Simulation summary

* orthorhombic nickel germanide(100) surface, 5.3 Å thin film: DFT-PBEsol work function 4.52 eV
* CrMo<sub>3</sub>N<sub>4</sub>(10-10) surface (space group P-3m1), 7.3 Å thin film: DFT-PBEsol (remark: doubtful) work function 4.78 eV
* Cu<sub>5</sub>Pt(100) surface (space group C2/m), 10.5 Å thin film: AM05 work function 4.39 eV
* silver(110) surface, 7.1 Å thin film: DFT (LDA) work function 4.59 eV; vs measured: work function 4.52 eV (single crystal, (110) face, photoelectric)
* vanadium dioxide(R), (100) surface, 11.3 Å thin film: revPBE work function 5.62 eV; vs measured: VO2 (P21/c): work function 4.81 eV
* CaCo2As2, (101) film, about 7 Å thick (on the ordered crystal's own axes), with P for the outermost As: DFT-PBEsol work function 4.51 eV
* TaYC<sub>2</sub>(11-20) surface (space group R-3m), 6.5 Å thin film: DFT (LDA) work function 3.32 eV
* Ag<sub>2</sub>ScLi<sub>2</sub>(110) surface (space group C2/m), 10.4 Å thin film: DFT-PBE work function 2.75 eV